Computed values

Heusler Co$_{2}$FeGe (-0.8% strain applied along the [111] axis) was studied in HSE06 hybrid DFT (remark: without LO-TO splitting), where its maximum zone-center phonon frequency (no LO-TO splitting) equals 258 cm^-1.

B$_{2}$PSb (space group #160) was studied in PBEsol on HSE06 bands+SOC (remark: doubtful), where its hole mobility at 300 K averaged over x, y and z equals 2610 cm²/Vs, its hole mobility perpendicular to the c axis at 300 K equals 3378 cm²/Vs, its hole mobility along the c axis at 300 K equals 1073 cm²/Vs, its 300 K average hole mobility in the plane of the applied strain equals 2225 cm²/Vs and its hole drift mobility perpendicular to the plane of strain (T = 300 K) equals 3378 cm²/Vs.

Within PET-OMat-S (machine-learned potential), AgAlC$_{2}$V$_{4}$ (space group #187) is found to have a G$_{H}$ of 83.32 GPa, an aggregate Young's modulus Y (VRH) of 211.3 GPa, a C11 of 290.9 GPa, a C12 of 84.37 GPa, a C13 of 92.60 GPa and a C33 of 249.2 GPa.

Within r2SCAN meta-GGA, pyroxene-type BiGaO$_{3}$ (-2.4% strain applied along the [001] axis) is found to have a static k value of 26.0.

Within PET-MAD-S 1.6 (machine-learned potential), As$_{3}$BGaIn (space group #44) is found to have a Θ$_{D}$ (elastic) of 337.6 K.

PdNiF6 (space group R-3) (+1.5% shear strain between [0001] and [11-20]) was studied in HSE06 hybrid DFT, where its largest atomic spin magnetic moment equals 1.793 Bohr magnetons, its strain energy equals 0.440 meV atom⁻¹ and its shear stress τ equals 0.772 GPa.

Within BEEF-vdW, Bi$_{4}$GeTe$_{7}$ (space group #164) is found to have a mean atomic volume of 35.8 Å^3/atom.

antifluorite lithium telluride (-1% isotropic strain within the (001) plane) was studied in LC-ωPBE, where its calculated bandgap equals 7.27 eV.

B$_{4}$Ir$_{2}$Ta (space group #71) (constrained to the TaCo$_{2}$B$_{4}$ lattice) was studied in r2SCAN meta-GGA, where its mean nearest-neighbour distance equals 1.935 Å and its average Ir-site bond length (7 nearest neighbors) equals 2.178 Å.

HfIn$_{3}$Nb$_{2}$Ti$_{6}$ (space group #65) (-2.4% isotropic strain within the (001) plane) was studied in TASK, where its calculated bandgap equals 0.00 eV.

Cd$_{2}$MgSn (space group #123) was studied in HSE06 hybrid DFT, where its C33 equals 69.03 GPa, its C44 equals 11.83 GPa, its Hill-averaged Poisson ratio equals 0.388, its polycrystalline longitudinal elastic wave velocity v$_{l}$ equals 3.134 km/s, its polycrystalline shear wave velocity equals 1.343 km/s and its Θ$_{D}$ (elastic) equals 159.1 K.

Within PET-OMAD-S (machine-learned potential), ordered Hg$_{0.8}$Cd$_{0.2}$S (space group #119) is found to have an E$_{form}$ of -0.28 eV atom⁻¹.

Within DFT-LDA, PRh$_{3}$Y (space group #107) is found to have a mean atomic volume of 15.7 Å^3/atom.

AgBiOSe (space group #129) (+1.5% isotropic strain within the (110) plane) was studied in r2SCAN meta-GGA, where its min. optical phonon freq. at Γ (imag. as negative) equals -26.49 cm^-1.

Al$_{3}$AsGaSb$_{3}$ (space group #25) was studied in optB88-vdW, where its mean atomic volume equals 28.4 Å^3/atom.

Within HSE06 hybrid DFT, InTi$_{3}$ (space group #59) (remark: doubtful: it includes the strain energy of another functional's geometry) is found to have an E$_{form}$ of -0.15 eV atom⁻¹.

Within HSE06 hybrid DFT, Ba$_{3}$MoO$_{6}$ (space group #12) (+0.75% isotropic strain within the (001) plane) is found to have a mean atomic volume of 16.8 Å^3/atom.

Within r2SCAN+D3(BJ)-ATM, FrRb2TaO4 (space group I-42m) (+1% biaxial strain in the (001) plane) is found to have a mean atomic volume of 23.7 Å^3/atom.

Sc3GaAl2N6 (space group P-3m1) was studied in DFT (PBEsol), where its m$_{e}$* equals 0.40 m0.

Within r2SCAN meta-GGA, As$_{2}$Ga$_{3}$Sb (space group #119) is found to have a mean atomic volume of 24.7 Å^3/atom.

LuMgNO (space group #51) was studied in HSE06 hybrid DFT, where its calculated bandgap equals 2.46 eV.

Within WC, TaAu4 (space group I4/m) is found to have a mean atomic volume of 17.0 Å^3/atom.

AgAu$_{2}$Cu (space group #123) was studied in DFT (PBEsol), where its C13 equals 150.3 GPa, its C33 equals 172.3 GPa, its C44 equals 63.36 GPa, its unscreened plasma energy averaged over polarisation directions equals 8.243 eV, its ħω_p,ab equals 8.534 eV and its ħω_p,c equals 7.627 eV.

BaOTeZn (space group #186) was studied in DFT (PBEsol), where its m$_{e}$* equals 0.18 m0.